At the r²SCAN level, Al2GaScO6 (Pna21) shows a net magnetic moment of 0.00 μB/atom.

At the r²SCAN level, SrC6F (P63/mmc) shows a net magnetic moment of 0.00 μB/atom.

According to HSE06, MgBiCaSbO6 (P21) has a net magnetic moment of 0.00 μB/atom.

At the r²SCAN level, FeAs2 (Pnnm) shows a net magnetic moment of 0.00 μB/atom.

According to PBEsol, Y2NiRh (Fm-3m) has a net magnetic moment of 0.00 μB/atom.

At the r²SCAN level, RhCoSc2 (P4/mmm) shows a net magnetic moment of 0.00 μB/atom.

At the r²SCAN level, In2AuLa3Se8 (I-42d) shows a net magnetic moment of 0.00 μB/atom.

At the r²SCAN level, Sn16Pt16S15 (P1) shows a net magnetic moment of 0.00 μB/atom.

According to r²SCAN, Ga3O4 (P2/m) has a net magnetic moment of 0.00 μB/atom.

At the r²SCANh level, PaTlO3 (Pm-3m) shows a net magnetic moment of 0.00 μB/atom.

At the optB86b-vdW level, Sc3Ir (Cmcm) shows a net magnetic moment of 0.00 μB/atom.

According to r²SCAN, Be2GeO4 (Pnnm) has a net magnetic moment of 0.00 μB/atom.

At the r²SCAN level, Be3AlTi4N7 (P3m1) shows a net magnetic moment of 0.00 μB/atom.

At the r²SCAN+D4 level, Ti2NTe2 (I4/mmm) (remark: the magnetic order is undecided) shows a net magnetic moment of 0.15 μB/atom.

At the r²SCAN+rVV10 level, Sb2S3 (R-3m) shows a net magnetic moment of 0.00 μB/atom.

At the r²SCAN level, SnMg2GeN4 (I-4) shows a net magnetic moment of 0.00 μB/atom.

According to HSE06, Ga2PbO5 (C2/c) has a net magnetic moment of 0.00 μB/atom.

At the r²SCAN+U level, TiMnGeO5 (Pnma) shows a net magnetic moment of 0.00 μB/atom.

At the HSEsol level, InKSb4 (Pnma) shows a net magnetic moment of 0.00 μB/atom.

At the r²SCAN+rVV10 level, IrBiSe2 (R-3m) shows a net magnetic moment of 0.00 μB/atom.

At the PBEsol level, LiBa3Nb2O11B2F (Amm2) shows a net magnetic moment of 0.00 μB/atom.

According to r²SCAN, LaI3 (R-3c) has a net magnetic moment of 0.00 μB/atom.

At the r²SCAN level, InCd2AgSb4 (Pc) shows a net magnetic moment of 0.00 μB/atom.

According to r²SCAN, WFe7Al18Si4 (R3) has a net magnetic moment of 0.00 μB/atom.